Simulation summary

Crystal	Space group	System	Method	Remark	E_vac − E_VBM [eV]	measured
CsPSSe2(110) surface	Immm, #71	17.0 Å film	DFT-r2SCAN	-	5.06	-
As2BGa(11-20) surface	P3m1, #156	11.0 Å film	DFT-PBEsol	-	4.53	-
HfSeTe	Cm, #8	2D sheet, 2 layers	DFT-r2SCAN	-	4.92	-
Br2CY2	R-3m, #166	2D sheet, 1 layer	HSEsol+SOC	-	6.18	-
NbO4Rh(010) surface	P2/c, #13	17.1 Å film	DFT-r2SCAN	-	6.75	-
lithium ytterbium oxide	-	(001)-oriented film, about 7 Å thick, with Fe for the outermost Yb	DFT-r2SCAN	4f levels left out	4.77	-
Ni4O5Zn(001) surface	Immm, #71	21.9 Å film	DFT-r2SCAN	not the ground state	4.42	-
Sr5Sn2	C2/c	(001) surface, 4.2 Å film	DFT-PBEsol	-	2.51	-
O4TaTi(001) surface	P2/c, #13	7.5 Å film	DFT-HSE06	-	4.93	-
Cs2SbTl(010) surface	P21/m, #11	4.7 Å film	MS0	-	2.91	-
F2O6P2Ti	P-3m1, #164	2D sheet, 2 layers	r²SCAN+D3(BJ)	-	8.17	-
HgPSb(11-20) surface	P3m1, #156	3.8 Å film	EV93	-	4.25	-
Al2SSi(110) surface	I-42d, #122	11.7 Å film	DFT-PBEsol	-	5.16	-
cadmium telluride(001) surface	Pnma, #62	15.3 Å film	DFT-HSE06	-	5.74	CdTe (F-43m): ionisation energy = 5.72 eV
BO3Sb	P-1, #2	2D sheet, 4 layers	MVS	-	6.18	-
AsScSe(001) surface	Pnma, #62	4.5 Å film	r²SCAN+D3(BJ)-ATM	-	5.59	-